We ran r2SCAN+rVV10 on the reaction GeH4(g) → GeH3* + H* (dissociative adsorption) at the two atoms of one dimer (bare Si and bare Si) on clean Si(001)-2×1, strained by +1.5% in its plane (2.44 nm² cell) (remark: this method missed its lab check on barriers) and found that its transition-state energy relative to the adsorbed state is 0.31 eV, its apparent activation energy (TS relative to the separated reactants) is -0.17 eV, its reverse activation barrier E_a(rev) is 2.23 eV and its energetic span δE, max(E_j − E_i) with state j after state i is 0.31 eV.

When the reaction O-H* + SiMe3(NMe2) → O-SiMe3* + HNMe2 (first ligand exchange) on hydroxylated monoclinic ZrO2(-111), with 2.3 terminal OH, 2.3 bridging OH and 2.3 H2O per nm² (1.33 nm² surface cell) is calculated with rev-vdW-DF2//r2SCAN+rVV10 (remark: r2SCAN+rVV10 missed its lab check on barriers), the transition-state energy above the adsorbed reactants is 0.52 eV, the ΔE‡ relative to separated reactants is -0.18 eV, the reverse barrier from the adsorbed products is 0.95 eV and the effective barrier with desorption included (largest climb from any state to a later one along the reaction path) is 0.53 eV.

When the reaction PH3(g) → PH2* + H* (dissociative adsorption) at the two atoms of one dimer (bare Si and bare Si) on adsorbate-free Si(001)-2×1 with one Sb atom on the nearest crystallographically similar top site not bonded to the site (surface cell area 2.36 nm²) is calculated with HSE06-D3(BJ)//r2SCAN+rVV10 (remark: r2SCAN+rVV10 missed its lab check on barriers; the adsorbed state is at another site), the transition-state energy relative to the adsorbed state is 0.80 eV.

When the reaction O-H* + SnMe4 → O-SnMe3* + CH4 (first ligand exchange) on hydroxylated bixbyite In₂O₃(111), OH_br density = 3.4 nm⁻² (br = bridging) (surface cell area 1.78 nm²) is calculated with r2SCAN+rVV10 (remark: this method missed its lab check on barriers), the transition-state energy relative to the adsorbed state is 0.98 eV, the apparent activation energy (TS relative to the separated reactants) is 0.24 eV, the reverse barrier from the adsorbed products is 1.28 eV and the overall reaction barrier, maximum energy rise from any state to a subsequent state, including product desorption is 0.98 eV.

We ran rev-vdW-DF2//r2SCAN+rVV10 on the etch step (*N)2SiF2 + HF(g) → (*N)SiF3 + *NH (HF breaking the Si-N back bond, with a neighbouring group of the surface as the proton's relay; once the site has reacted with 1 HF; the site also has a dative bond to *NH) on a-Si₃N₄ surface at coverages of 4.3 nm⁻² for NH₂ and 4.3 nm⁻² for NH (at the Si that starts bonded to F at 1.64, F at 1.68, N at 1.86, N at 1.96 and N at 1.97 Å, whose 1.86 Å bond breaks, 1.16 nm² cell) (remark: r2SCAN+rVV10 missed its lab check on barriers; its edge-sharing tetrahedra may be unusually reactive; one patch of a glass that a learned potential made; one site of one small amorphous model; the surface is metastable, as it has a lower form) and found that its intrinsic activation barrier (referenced to the adsorbed reactants) is 1.27 eV and its E(TS) − E(separated reactants) is 0.36 eV.

We ran r2SCAN+rVV10 on the reaction Si-Si + HF → Si-F + H-Si of one molecule with one Si-Si bond in amorphous SiOₓ with x = 1.5 (modelled as Si44O66) (at the bond with the lowest transition state found) (remark: barely checked against measurements; the glass is a bond-switching model; probably about 0.2 eV too low, to judge by coupled cluster on molecules) and found that its activation energy relative to the molecule's lowest-energy state next to the bond is 0.97 eV.

When the reaction Si-O + HF → Si-F + H-O of one molecule with one Si-O bond in glassy Hf₂Si₂O₅N₂ (at one 1.6 Å bond picked for a low transition state, with the attacked Si bonded to 3 O and 1 N, and the leaving O to 1 Si and 1 Hf at an angle of 137° to the bond) is calculated with rev-vdW-DF2 on r2SCAN+rVV10 geometries (remark: barely checked against measurements; a learned potential made the glass; other bonds change too; probably about 0.2 eV too low, to judge by coupled cluster on molecules; the search is unsure in glasses with a metal; the highest of 2 saddles; includes the molecule's move from another atom, where it may react more easily; the attacked bond doesn't fully break), the activation energy relative to the molecule's lowest-energy state next to the bond is 0.08 eV.

When the etch step (*C)3SiH + Br(g) → (*C)3Si• + HBr(g) (Br• taking H) on H-terminated 4H-SiC(0001) (one H per surface Si atom) (0.98 nm² supercell) is calculated with RPBE//r2SCAN+rVV10 (remark: r2SCAN+rVV10 missed its lab check on barriers; no saddle was found; on the hexagonally stacked one of this polytype's two terraces; semilocal DFT tends to lower or remove radicals' barriers), the intrinsic activation barrier (referenced to the adsorbed reactants) is 0.17 eV.

When the reaction O-SiH3* + N2H4 → O-SiH2(NHNH2)* + H2 (co-reactant's ligand exchange; following O-H* + SiH3(NiPr2) → O-SiH3* + HNiPr2; the grafted Si is bonded to one O of the surface) on alpha-cristobalite SiO₂ (101) surface, single silanol coverage 4.9 /nm² (surface cell area 1.63 nm²) is calculated with rev-vdW-DF2//r2SCAN+rVV10 (remark: r2SCAN+rVV10 missed its lab check on barriers; a higher saddle may lie on the way), the transition-state energy relative to the adsorbed state is 1.39 eV, the apparent activation energy (TS relative to the separated reactants) is 0.46 eV and the reverse barrier from the adsorbed products is 1.42 eV.

When the reaction Hf(NMe2)4 → C8H23HfN4* + H* (by C-H scission, with the H going to the surface's O; Hf(NMe2)4 = tetrakis(dimethylamido)hafnium) on Mo(110), with half a layer of O in threefold hollows (2×1) (1.12 nm² cell) is calculated with RPBE//r2SCAN+rVV10 (remark: r2SCAN+rVV10 missed its lab check on barriers; crowded by its periodic images; other bonds change too; the adsorbed molecule has a nearly broken bond), the ΔE‡ (from the adsorbed state) is 1.35 eV.

When the etch step *RhF2 + *F → RhF3(g) (the Rh is an adatom, and takes F from the terrace) on Rh(111) whose terrace holds 1.0 F atoms per nm² (surface unit cell of 0.99 nm²) is calculated with r2SCAN+rVV10 (remark: not checked against measurements; a higher saddle may lie on the way; r2SCAN+rVV10's magnetism here may be an artefact), the activation energy is 0.44 eV and the reverse barrier from the adsorbed products is 0.07 eV.

We ran optB88-vdW//r2SCAN+rVV10 on the reaction [C2H3O2]* + Hf(NO3)4 → NO3* + [C2H3O2]Hf(NO3)3* at a full inhibitor layer of acetic acid (bound by AcOH → C2H3O2* + ½ H2; 7.4 per nm²) on clean W(110) (1.48 nm² surface unit cell) (remark: not checked against measurements; from a constrained structure, not a true saddle; the adsorbed precursor is ionized, so this holds only at about one per cell) and found that its ΔE‡ (from the adsorbed state) is 4.55 eV.